Simulation summary

Task: estimate the r²SCAN result for ScNiRu2C in P4/mmm.
Answer: closest Ni–C contact distance 1.90 angstrom, closest Ru–C contact distance 2.04 angstrom and closest Sc–Ru contact distance 2.79 angstrom

Q: What does r2SCAN+rVV10 give for monoclinic Ba3SrCa2Te6 in C2/m, #12?
A: The closest Ca–Te contact distance is 3.23 angstrom, the closest Sr–Te contact distance is 3.31 angstrom and the closest Ba–Te contact distance is 3.43 angstrom.

Task: estimate the r²SCAN result for monoclinic RbNaSO4 in P2_1/m, #11.
Answer: closest S–O contact distance 1.48 angstrom, closest Na–O contact distance 2.33 angstrom and closest Rb–O contact distance 2.94 angstrom

Q: What does r²SCAN give for tetragonal FeCo3 in I4/mmm, #139?
A: The first-neighbor distance r(Co–Co) is 2.49 angstrom and the closest Fe–Co contact distance is 2.49 angstrom.

Q: What does r²SCAN give for ZrPtZn in Pnma?
A: The closest Pt–Zn contact distance is 2.57 angstrom and the closest Zr–Pt contact distance is 2.68 angstrom.

Task: estimate the r²SCAN result for YNi4Al in Cmmm.
Answer: closest Ni–Al contact distance 2.44 angstrom and closest Y–Ni contact distance 2.78 angstrom

Task: estimate the r²SCAN result for tetragonal Fe2NiAuN in P4/mmm, #123.
Answer: closest Ni–N contact distance 1.93 angstrom, closest Fe–N contact distance 1.95 angstrom and closest Fe–Au contact distance 2.74 angstrom

Task: estimate the r2SCAN+rVV10 result for rhombohedral NaSbTeS in R3m, #160.
Answer: closest Sb–S contact distance 2.83 angstrom, closest Na–S contact distance 2.86 angstrom and closest Sb–Te contact distance 3.02 angstrom